First-principles data

formula	symmetry	method	remark	mixing enthalpy with respect to P4/mmm AuAgIn4 and P4/mmm AuAgSn4 [meV atom⁻¹]
AuAgIn3Sn	Pmm2	HISS	doubtful	-4.903